Simulation summary

crystal & symmetry & method & remark & bulk modulus B_0 [GPa] \\
\hline
CoAgSiGe & Pmc21 & PET-OMat-S (machine-learned potential) & - & 102 \\
Cd4STe2Se & Pmm2, #25 & PET-OMat-S+D3(BJ) (machine-learned potential) & - & 46 \\
ordered Sn0.375Si0.125Ge0.5 & P-43m, #215 & PET-OMat-S (machine-learned potential) & - & 50 \\
VTaMoNbO8 & Cmm2 & CHGNet 0.3.0 (machine-learned potential) & - & 145 \\
Sc2TaNbO8 (scandium tantalum niobium oxide) & P2, #3 & MACE-MPA-0 (machine-learned potential) & - & 162 \\
Al6AsP3Sb2 & C2, #5 & PBEsol & - & 71 \\
Li2Sb2SeS3 & P1 & PET-OMat-S (machine-learned potential) & - & 20 \\
Sc2AsPO8 & I-4m2, #119 & SevenNet-l3i5 (machine-learned potential) & - & 148 \\
InGaAl2O6 & R3 & MACE-MPA-0 (machine-learned potential) & - & 192 \\
BiSb3Se2Te4 & Cm, #8 & MACE-MPA-0+D3(BJ) (machine-learned potential) & - & 34 \\
ordered Hf0.5Ti0.5C & P4/mmm, #123 & PBEsol & - & 256 \\
Sn5PbC2Ge4 & C2 & PET-OMAD-S (machine-learned potential) & - & 63 \\
Hf5Zr intermetallic & P-6m2, #187 & PET-MAD-S 1.6 (machine-learned potential) & - & 82 \\
ordered In0.5Ga0.5Sb & P3m1, #156 & r²SCAN & - & 47 \\
Mg12Co5Ni intermetallic & C222, #21 & EAM (force field) & doubtful: it relaxed to a cell whose proportions differ from the given one's by over 8% & 65 \\
Mg2CdZn3O6 & Cm & PBEsol & - & 127 \\